DFT results

Formula  Space group  expt.  Functional  Bulk modulus [GPa]
BaZr(BO3)2  R-3c  -  r2SCAN  98
Ge3ThTi  #194  -  r2SCAN  114
In7Pt3  #229  -  r2SCAN  103
CaNaSi2  #63  -  r2SCAN  35
rock-salt NTh  -  bulk modulus 175 GPa (298 K)  r2SCAN  186
Zn2GaO2N  Cmc21  -  r²SCAN+rVV10  164
AlTi7  #187  -  r2SCAN  119
Fe5GeNi6  #123  -  r2SCAN  188
L10 AgAu  -  -  r2SCAN  128
Hf3N8Y5  #166  -  r2SCAN  209
N2Ti3  #167  -  r2SCAN  241
Al2InN3  #36  -  r²SCAN+rVV10  189
stannite Cu2HgSiTe4  #121  -  r²SCAN+rVV10  57
AgCuAl2Te4  I-4  -  r2SCAN  52
Ge2LaTc2  #12  -  r2SCAN  122
Al2Bi2Y5  #64  -  r2SCAN  61